Simulation summary

[rev-vdW-DF2//r2SCAN+rVV10] SiH2(NEt2)2 adsorbed on Si(100)-(2×1), with one F on each dimer atom, molecularly adsorbed at 0.42 per nm² (remark: not checked against measurements): adsorption energy (negative if bound) = -0.54 eV
[HSE06] ZrO₂ (polar orthorhombic, No. 29) doped with Y and V on 9.38% and 9.38% of the cation sites respectively, zero stress, one Zr₂₆Y₃V₃O₆₄ special quasirandom structure (SQS) (remark: not checked against measurements; the polar phase is strongly distorted; uncertain, as one strain is very soft): Hill bulk modulus = 151 GPa, Hill shear modulus = 48 GPa
[r²SCAN] SiO₂ on (001) silicon, Si dangling bond (backed by three Si, a model of the Pb1 centre) near the interface, 0.6 Å into the Si from interface 2, total charge 0, reaction: Si-H + H2O → Si-OH + H2 (remark: one path at one site in one model; the products have a lower arrangement; not checked against measurements): energy of the final state relative to the neutral passivated site alone and H2O in the gas = -0.08 eV
[transition-state theory on HSE06-D3(BJ)//r2SCAN+rVV10] Cu₂O(100) with 5.6×10¹⁴ cm⁻² bridging OH (copper native oxide model), ethanol adsorbed, simulation cell cross-section 1.43 nm² (remark: not checked against measurements): Arrhenius activation energy of molecular desorption (250 °C) = 0.64 eV, log10 of the rate constant of molecular desorption in s⁻¹ (150 °C) = 8.9, log10 of the rate constant of molecular desorption in s⁻¹ (250 °C) = 10.4, log10 of the rate constant of molecular desorption in s⁻¹ (350 °C) = 11.4, log10 of the rate constant of molecular desorption in s⁻¹ (450 °C) = 12.1